{"formula": "Ga₂AlN₂As", "sg": "#156", "case": "S_As (next to 1 Al and 3 Ga), 25% S doping", "xc": "mBEEF", "remark": "doubtful: the cells may differ in a second way, such as a distortion that only some of them made, so their differences needn't come from the stated change", "density of states within about 0.4 eV of the Fermi energy [states/eV per atom]": 0.127}
{"formula": "As", "sg": "Imma", "xc": "revTPSS", "calculated energy gap [eV]": 0.00, "experimental value": "As (amorphous): band gap = 1.18 eV (300 K)"}
{"formula": "SrCuMnSe3", "sg": "P21/m", "case": "(010) surface, 3.9 Å film", "xc": "HISS", "net spin moment [μB per atom]": 0.67}
{"formula": "Cd₃ZnSTe₃", "sg": "#38", "case": "neutral Te_S, 32-atom supercell", "xc": "hybrid DFT (HSE06)", "calculated largest eigenvalue gap in the neighborhood of the Fermi level [eV]": 1.042, "calculated highest occupied to lowest unoccupied eigenvalue gap [eV]": 1.042}
{"formula": "Nb₃Mo₁₃", "sg": "#38", "case": "neutral Cᵢ, molybdenum-rich, 32 atoms/cell", "xc": "PET-OMat-S (machine-learned potential)", "E_f [eV]": 0.93}
{"formula": "(100)-oriented La₆Ag₅Al surface", "sg": "#65", "case": "7.9 Å thick", "xc": "hybrid DFT (HSE06)", "density of states within about 0.2 eV of the Fermi energy [states/eV per atom]": 0.814}
{"formula": "Pd₃Ni₃Sn₂", "sg": "#47", "case": "neutral Ni_Pd (next to 4 Ni, 4 Pd and 4 Sn), 32-atom supercell", "xc": "GAM", "density of states within about 0.4 eV of the Fermi energy [states/eV per atom]": 0.846}
{"formula": "SrPtAl₂", "sg": "#166", "case": "neutral Pt_Al, vs. pure elements, 32 atoms/cell", "xc": "DFT (r2SCAN)", "remark": "doubtful", "E_f [eV]": -0.44}
{"formula": "Nb₄GaC₃", "sg": "#194", "xc": "PET-OMAD-S (machine-learned potential)", "single-crystal elastic constant C44 [GPa]": 140.4, "polycrystalline Poisson's ratio ν (Hill average)": 0.255}
{"formula": "HfZr2S3Te3", "sg": "P1", "case": "sheet, 1 layer", "xc": "DFT (LDA)", "remark": "doubtful: the gap is so narrow that the bands may be crossed or inverted", "calculated energy gap [eV]": 0.08}
{"formula": "titanium disulfide", "sg": "#141", "case": "Te_Ti, 1-in-8 replacement", "xc": "MACE-MPA-0 (machine-learned potential)", "ΔE_sub [eV]": 3.87}
{"formula": "(110)-oriented Zr₂MoAu surface", "sg": "#123", "case": "7.2 Å thick", "xc": "PET-OMAD-S (machine-learned potential)", "surface energy per unit area [J/m2]": 1.83}
{"formula": "Mg₆ZnAl", "sg": "#187", "xc": "r²SCAN+SOC", "density of states within about 0.4 eV of the Fermi energy [states/eV per atom]": 0.350}
{"formula": "Cu3SbTe4", "sg": "I-42m", "case": "(100) surface, 6.0 Å film", "xc": "DFT (LDA)", "remark": "doubtful: it includes the strain energy of another functional's geometry", "surface energy per unit area [J/m2]": 0.55}
{"formula": "HfTa₂NbC₄", "sg": "#25", "case": "neutral V_Nb, 32-atom supercell", "xc": "hybrid DFT (HSE06)", "remark": "doubtful", "density of states within about 0.4 eV of the Fermi energy [states/eV per atom]": 0.206}
{"formula": "Sc₃In₂Te₆", "sg": "#12", "xc": "DFT (LDA)", "remark": "doubtful: it includes the strain energy of another functional's geometry", "enthalpy of formation [eV atom⁻¹]": -0.94}
{"formula": "InCrO3", "sg": "R-3", "case": "(10-11) surface, 8.6 Å film", "xc": "hybrid DFT (HSE06)", "electron affinity χ [eV]": 4.21}
{"formula": "Mg3Nb6O11", "sg": "P-3m1", "case": "Rh substituting for Mg (4-fold site), 1 in 6", "xc": "DFT (r2SCAN)", "ΔE_sub [eV]": 6.17}
{"formula": "(111)-oriented manganese diantimonide surface", "sg": "#205", "case": "7.5 Å thick", "xc": "vdW-DF-cx", "density of states within about 0.4 eV of the Fermi energy [states/eV per atom]": 0.639, "spin polarization around the Fermi energy [%]": -7.29, "largest atomic spin magnetic moment [μ_B]": 3.346}
{"formula": "Na₂Cd₂AsP", "sg": "#115", "xc": "DFT (r2SCAN)", "average volume per atom [Å3/atom]": 22.5}
{"formula": "Nb₃Ru₄Ga", "sg": "#166", "xc": "BLYP", "density of states within about 0.4 eV of the Fermi energy [states/eV per atom]": 1.041}
{"formula": "double perovskite MgLa₂GeO₆", "case": "Nb_Ge, 1-in-4 replacement", "xc": "DFT (PBEsol)", "ΔE_sub [eV]": -1.55}
{"formula": "Sr₂ZnPBi", "sg": "#36", "xc": "DFT (LDA)", "calculated energy gap [eV]": 0.00}
{"formula": "(001)-oriented FeCo₃Ge surface", "sg": "#63", "case": "7.9 Å thick", "xc": "hybrid DFT (HSE06)", "workfunction [eV]": 4.50}